Simulation summary

crystal & space group & method & formation energy [eV per atom] & measured \\
\hline
InBr & Cmcm & r2SCAN & -0.8 & formation enthalpy = -173.8 kJ/mol (298 K) \\
Li5Cu2Si2 & P-3m1 & r2SCAN & -0.3 & - \\
scandium rhodium oxide (ScRhO₃) & R3c & r2SCAN & -2.4 & - \\
Tl-In-Pb compound TlIn₈Pb₂ & I4/mmm & r2SCAN & 0.0 & - \\
CdZnSb₃As & P4₁ & r2SCAN & -0.1 & - \\
YBi₂O₃Cl₃ & P4/nmm & HSE06 & -1.9 & - \\
copper zinc germanide (Cu₆Zn₆Ge) & I4/mmm & r2SCAN & 0.0 & - \\
NaMgGeTe3 & P-31m & r2SCAN & -0.7 & - \\
Li10Pd2Au3 & P6/mmm & r2SCAN & -0.4 & - \\
titanium niobium oxide & P1 & HSE06 & -2.9 & - \\
Mg-Rh-Sn compound Mg₆Rh₃Sn & P4/mmm & PBEsol & -0.4 & - \\
lanthanum platinum antimonide (LaPtSb) & F4̄3m & r2SCANh & -1.4 & - \\
magnesium beryllium nitride (MgBe₂N₂) & P3̄m1 & r2SCAN & -1.2 & - \\
anatase HfO2 & I41/amd & r2SCAN & -3.8 & HfO2 (phase not stated): formation enthalpy = -1118 kJ/mol (298 K) \\
tungsten molybdenum nitride (WMoN) & P4/nmm & r2SCAN & -0.3 & - \\
ScNb₂MoC₃H & P4/mmm & PBEsol & -0.5 & - \\
lithium gallate & P4₁2₁2 & r2SCAN & -2.2 & - \\
Mg2ZrAlB8 & P2/m & r2SCAN & -0.3 & - \\
LiSH & P4/nmm & vdW-DF-cx & -0.7 & LiSH (phase not stated): formation enthalpy = -254.4 kJ/mol \\
chromium telluride (Cr₃Te₅) & Pm3̄m & SCAN & -0.1 & - \\
scandium zinc carbide (Sc₃ZnC) & Pm3̄m & r2SCAN & -0.5 & - \\
Sr₁₈NiTi₆Si₂O₃₆ & Fmmm & r2SCAN & -3.1 & - \\
Ge3SiO8 & P21/c & r2SCAN & -2.1 & - \\
chalcopyrite MgSiP2 & I-42d & r2SCAN & -0.5 & - \\